Simulation summary

hydroxylated alpha-Al2O3 (0001) carrying 15.3 × 10¹⁴ bridging OH/cm², band of the antisymmetric deformation of CH3 bonded to C (mixed with the scissor of CH2 bonded to C and Ru; C-C stretch of C bonded to three C and Ru; 6 modes per cell) at the reacting site after the step Ru(dmbd)(CO)3 → Ru(dmbd)(CO)2* + CO (dmbd = 2,3-dimethylbutadiene), 1.4 nm² cell / DFT (PBEsol) (remark: not checked against measurements; the product may have lower forms) / surface-normal component of the infrared intensity per cell 13 km/mol
cubic diamond (carbon), Gd at a substitutional site, charge -1 / r²SCAN + T-matrix (remark: not checked against measurements) / ν_res, lowest resonant scattering frequency of phonons, sharp or broad, from phase shifts 3.4 THz
dissociation of adsorbed RuH2(PF3)4 into adsorbed RuH(PF3)4 and adsorbed H on the Al-terminated (100) surface of RuAl precovered with 13.6 H per nm², 1.61 nm² cell / harmonic transition-state theory on optB88-vdW//rev-vdW-DF2 (remark: the same calculation in rev-vdW-DF2 missed its lab check on clean surfaces' barriers; any barrier to entering the layer is left out; only an estimate, as no saddle converged; may be too fast, as any rise to the separated fragments isn't counted) / log10 of the reactive sticking coefficient at 300 °C, neglecting site blocking by the layer 0.0
the aqueous cleavage of the Si-O bond of Si(OSiH3)2(OH)-OH (a cluster model of SiO2) by water (helped by H3PO4), 3 further explicit waters, etchant at 1 mol/L, associative path / ωB97M-V/C-PCM//B3LYP-D4 (remark: this method missed its lab check; the change with temperature is unreliable) / base-10 logarithm of the per-bond Eyring rate in s⁻¹ at 80 °C and an etchant concentration of 1 mol L⁻¹ -0.9 / base-10 logarithm of the per-bond Eyring rate in s⁻¹ at 160 °C and an etchant concentration of 1 mol L⁻¹ -0.3